Compound  System  Functional  Remark  E_vac − E_VBM [eV]
Zr3S4Se2  2D sheet  DFT (PBE)  -  6.01
MoSSe  2D sheet, both in-plane lattice constants changed by +2%  PBE+SOC  doubtful  5.20
CdI2  2D sheet, both in-plane lattice constants changed by +4%  DFT (PBEsol)  -  6.54
ordered GeS0.5Se0.5  2D sheet, both in-plane lattice constants changed by +1%  DFT (PBE)  doubtful: it relaxed to a cell whose proportions differ from the given one's by over 8%  5.18
CdZnCl4  sheet  PW91  -  7.93
Sb2S3  2D sheet  DFT (PBE)  -  5.92
ordered InSe0.5S0.5  2D sheet, both in-plane lattice constants changed by +1%  DFT (PBE)  doubtful  6.20
Mo3SSe3Te2  2D sheet, both in-plane lattice constants changed by +1%  revPBE  doubtful  5.17
Si2AsP  sheet, -1% biaxial strain in its plane  HSE06@PBE  doubtful  5.94
InS  sheet, +4.5% uniaxial strain along a shortest lattice vector, other dimensions held  DFT (PBEsol)  -  6.24
AlSe  2D sheet, fixed GaSe cell  DFT-LDA  -  6.04
AlN  2D sheet  DFT (PBE)  -  5.23
ordered Zn0.5Mg0.5O  2D sheet  DFT (PBE)  -  4.78
GaSbS3  sheet  revTPSS  -  5.96
MoS2  2D sheet, +0.5% uniaxial strain along the shortest lattice vector  DFT-LDA  -  6.03
ZrSSe  2D sheet  DFT (PBEsol)  doubtful  5.81
HfS2  sheet, +1.5% biaxial strain in its plane  DFT (PBEsol)  -  6.35
GeSSe  2D sheet, fixed HfSSe cell  r2SCAN meta-GGA  doubtful  6.96
HfZrSe4  sheet, +3% uniaxial strain along a shortest lattice vector  DFT (PBEsol)  -  5.50
SbAlSeTe2  sheet  DFT (PBEsol)  doubtful  4.50
ordered GaTe0.5Se0.5  2D sheet  PBE0@PBE  doubtful  5.90
HfSe2  sheet  HSE06 hybrid DFT  -  5.88
GeSe  2D sheet, both in-plane lattice constants changed by +1%  DFT (PBE)  doubtful  5.53
GaTe  sheet, -1.2% biaxial strain in its plane  DFT (PBEsol)  -  5.31
ZnSn5O6  2D sheet  DFT (PBEsol)  doubtful  5.18
TlGaSe2  2D sheet  PBEsol+D3(BJ)  doubtful  5.30
Hf2Se3S  sheet, +0.8% uniaxial strain along a shortest lattice vector  DFT (PBEsol)  -  5.62
Mg2PBr  2D sheet  HSE06 hybrid DFT  doubtful  4.85
Hf2ZrS2Se4  sheet  r2SCAN meta-GGA  doubtful  6.11
GaS  sheet, on the lattice of GaSe  DFT-LDA  -  6.14
ordered Mg0.5Cd0.5Cl2  2D sheet  HSE06@PBE  -  8.90
Bi2Se2Te  2D sheet, both in-plane lattice constants changed by -0.75%  HSE06@PBE  -  6.23